DFT results

compound	symmetry	case	method	remark	result	expt.
MnPtGa2	No. 225	on the lattice of MnCoGa2	DFT (LDA)	-	magnetic moment 0.00 μB/atom	-
PbSnSTe	No. 10	-	WC	doubtful: it includes the strain energy of another functional's geometry	energy relative to the R3m order 1.393 meV/atom	-
MoN	No. 194	-	DFT (LDA)	-	lattice constant a 2.818 Å; lattice constant c 11.23 Å; density 9.459 g/cm³; mean distance to the nearest neighbour 2.134 Å; shortest distance from Mo to its first shell of neighbours 2.119 Å; longest distance from Mo to its first shell of neighbours 2.179 Å	MoN (hexagonal): density 9.2 g/cm³ (298 K)
ordered Hf0.5Zr0.5O2	No. 115	+3% biaxial strain in the (100) plane, other dimensions held	WC	-	energy relative to the unstrained cell 23.64 meV/atom; mean in-plane stress, positive in tension 10.33 GPa	-
MnCo3Ni	R3m	-	DFT (r2SCAN)	-	magnetic moment 1.78 μB/atom	-
ZnGeN2	No. 156	on the lattice of ZnSiN2	DFT-PBE	-	calculated band gap 0.00 eV	unstrained ZnGeN2 (orthorhombic, Pna21): band gap 3.3 eV (direct)
ordered Ga0.5In1.5O3	No. 8	+0.8% biaxial strain in the (001) plane	DFT-PBE	-	volume 13.4 Å³/atom	-
ordered MnS0.5Se0.5	No. 166	+3% biaxial strain in the (0001) plane	DFT-PBE	-	magnetic moment 0.00 μB/atom	-